DFT results

Within hybrid DFT (HSE06), a pair made of a substitutional Mg impurity at the Si site and a substitutional Mg impurity at the Si site in 4H-silicon carbide (4H polytype, charge -1, spin 3/2, on the hexagonal site of Si and the quasi-cubic site of Si, about C1 symmetry, nucleus: C with 3 Si at 1.85 to 1.86 Å and 1 Mg at 2.15 Å, 3.49 Å from the atom with the most spin) is found to have a principal ¹³C hyperfine value (smallest in size) of -1.00 MHz, a principal ¹³C hyperfine value (middle in size) of -1.29 MHz, a principal ¹³C hyperfine value (largest in size) of 46.2 MHz and a core-polarization part of the isotropic ¹³C hyperfine coupling of -18.2 MHz.
A Mg-vacancy complex in diamond (carbon) (charge -1, spin 3/2, about C2h symmetry, nucleus: C with 4 C at 1.53 to 1.55 Å, 2.41 Å from the atom with the most spin, mean of 4 alike, the higher in isotropic coupling's size of 2 such) was studied in hybrid DFT (HSE06) (remark: the ground state is unsure), where its principal ¹³C hyperfine value (smallest in size) equals 5.73 MHz, its principal ¹³C hyperfine value (middle in size) equals 5.81 MHz, its principal ¹³C hyperfine value (largest in size) equals 9.33 MHz and its core-polarization part of the isotropic ¹³C hyperfine coupling equals -1.12 MHz.